| Crystal | Space group | Functional | Result |
|---|---|---|---|
| titanium niobium nitride (Ti4NbN5) | C2/m, No. 12 | r²SCAN | interband ε2 (3 eV) 2.1; interband ε2 (5 eV) 5.4 |
| Sc3Ru3Ge2P | P-62m | r²SCAN | interband ε2 (3 eV) 19; interband ε2 (5 eV) 9.8 |
| ordered Mg1.5Zn0.5Pt | Cmmm, No. 65 | r²SCAN | interband ε2 (3 eV) 5.8; interband ε2 (5 eV) 3.8 |
| Sc-Zn-Al compound Sc2Zn5Al | Amm2, No. 38 | r²SCAN | interband ε2 (3 eV) 12; interband ε2 (5 eV) 10 |
| SrPdO2 | Cmme | r²SCAN | interband ε2 (3 eV) 3.2; interband ε2 (5 eV) 5.3 |
| nickel zinc germanide (Ni3Zn3Ge) | R-3m, No. 166 | r²SCAN | interband ε2 (0.5 eV) 99; interband ε2 (0.75 eV) 51; interband ε2 (1 eV) 24; interband ε2 (1.25 eV) 16; interband ε2 (1.5 eV) 14; interband ε2 (2 eV) 12 |
| La4CuAg | P4/mmm | r²SCAN | interband ε2 (0.5 eV) 38; interband ε2 (0.75 eV) 44; interband ε2 (1 eV) 33; interband ε2 (1.25 eV) 32; interband ε2 (1.5 eV) 29; interband ε2 (2 eV) 19 |
| Sr-Au-Zn-Sn compound SrAuZnSn2 | I-4m2, No. 119 | r²SCAN | interband ε2 (0.5 eV) 24; interband ε2 (0.75 eV) 19; interband ε2 (1 eV) 17; interband ε2 (1.25 eV) 19; interband ε2 (1.5 eV) 19; interband ε2 (2 eV) 20 |
| lanthanum rhodium silicide (LaRhSi3) | I4mm, No. 107 | r²SCAN | interband ε2 (0.5 eV) 33; interband ε2 (0.75 eV) 36; interband ε2 (1 eV) 27; interband ε2 (1.25 eV) 31; interband ε2 (1.5 eV) 33; interband ε2 (2 eV) 19 |
| Hf-Cu-Al compound Hf2CuAl3 | P6_3/mmc, No. 194 | r²SCAN | interband ε2 (3 eV) 16; interband ε2 (5 eV) 11 |
| Cu-Zn-Ga compound Cu6Zn8Ga | R-3, No. 148 | r²SCAN | interband ε2 (0.5 eV) 73; interband ε2 (0.75 eV) 24; interband ε2 (1 eV) 10; interband ε2 (1.25 eV) 8.4; interband ε2 (1.5 eV) 18; interband ε2 (2 eV) 15 |
| Y-Ag-Ga compound YAgGa5 | P4/mmm, No. 123 | r²SCAN | interband ε2 (3 eV) 13; interband ε2 (5 eV) 5.5 |
| LaIr4In6 | I-42m | r²SCAN | interband ε2 (3 eV) 11; interband ε2 (5 eV) 8.2 |
| Mg2ZnGa5 | Pbam | r²SCAN | interband ε2 (0.5 eV) 165; interband ε2 (0.75 eV) 87; interband ε2 (1 eV) 65; interband ε2 (1.25 eV) 76; interband ε2 (1.5 eV) 48; interband ε2 (2 eV) 17 |
| Hf2Mn3Al | P63/mmc | r²SCAN | interband ε2 (0.5 eV) 58; interband ε2 (0.75 eV) 47; interband ε2 (1 eV) 40; interband ε2 (1.25 eV) 33; interband ε2 (1.5 eV) 28; interband ε2 (2 eV) 23 |
| Ca-La-Pd-Sn compound CaLaPd4Sn2 | P-6m2, No. 187 | r²SCAN | interband ε2 (0.5 eV) 33; interband ε2 (0.75 eV) 15; interband ε2 (1 eV) 9.2; interband ε2 (1.25 eV) 8.0; interband ε2 (1.5 eV) 8.8; interband ε2 (2 eV) 7.2 |
| La4Rh3Pd | Pmm2 | r²SCAN | interband ε2 (0.5 eV) 32; interband ε2 (0.75 eV) 29; interband ε2 (1 eV) 33; interband ε2 (1.25 eV) 29; interband ε2 (1.5 eV) 25; interband ε2 (2 eV) 25 |
| Fe-Be compound FeBe5 | F-43m, No. 216 | r²SCAN | interband ε2 (3 eV) 14; interband ε2 (5 eV) 9.9 |
| Cu-Ga-Al compound Cu2Ga2Al | Pmmn, No. 59 | r²SCAN | interband ε2 (0.5 eV) 49; interband ε2 (0.75 eV) 48; interband ε2 (1 eV) 48; interband ε2 (1.25 eV) 36; interband ε2 (1.5 eV) 33; interband ε2 (2 eV) 34 |
| TiSbS2 | R-3m, No. 166 | r²SCAN | interband ε2 (3 eV) 6.0; interband ε2 (5 eV) 7.2 |
| YAu2ZnAl2 | P-3m1 | r²SCAN | interband ε2 (3 eV) 18; interband ε2 (5 eV) 7.8 |
| yttrium rhodium copper germanide (Y2Rh3CuGe4) | P-4m2, No. 115 | r²SCAN | interband ε2 (0.5 eV) 90; interband ε2 (0.75 eV) 62; interband ε2 (1 eV) 34; interband ε2 (1.25 eV) 24; interband ε2 (1.5 eV) 16; interband ε2 (2 eV) 9.3 |
| Ti-Rh-Ir compound Ti2RhIr | Fm-3m, No. 225 | r²SCAN | interband ε2 (3 eV) 23; interband ε2 (5 eV) 13 |
| Zn-In compound ZnIn3 | Pnma, No. 62 | r²SCAN | interband ε2 (3 eV) 5.7; interband ε2 (5 eV) 1.3 |
| dysprosium manganese copper phosphide (Dy2Mn3Cu9P7) | P-6, No. 174 | r²SCAN | interband ε2 (3 eV) 15; interband ε2 (5 eV) 8.4 |
| La-Ni-Ga compound LaNi2Ga2 | P4/nmm, No. 129 | r²SCAN | interband ε2 (3 eV) 10; interband ε2 (5 eV) 7.0 |
| Ca-Ga compound CaGa2 | Imma, No. 74 | r²SCAN | interband ε2 (0.5 eV) 24; interband ε2 (0.75 eV) 27; interband ε2 (1 eV) 31; interband ε2 (1.25 eV) 26; interband ε2 (1.5 eV) 27; interband ε2 (2 eV) 27 |
| magnesium indium antimonide (Mg6In5Sb) | P2/m, No. 10 | r²SCAN | interband ε2 (3 eV) 10; interband ε2 (5 eV) 1.7 |
| Sr-La-In compound Sr2LaIn3 | Cmmm, No. 65 | r²SCAN | interband ε2 (3 eV) 6.8; interband ε2 (5 eV) 3.8 |
| zirconium copper arsenide (Zr2Cu4As5) | I4/mmm, No. 139 | r²SCAN | interband ε2 (0.5 eV) 51; interband ε2 (0.75 eV) 47; interband ε2 (1 eV) 42; interband ε2 (1.25 eV) 31; interband ε2 (1.5 eV) 29; interband ε2 (2 eV) 20 |
| barium lanthanum rhodium nitride (BaLaRh2N2) | P-4m2, No. 115 | r²SCAN | interband ε2 (3 eV) 7.2; interband ε2 (5 eV) 5.2 |
| NaTl | Fd-3m | r²SCAN | interband ε2 (3 eV) 8.6; interband ε2 (5 eV) 2.4 |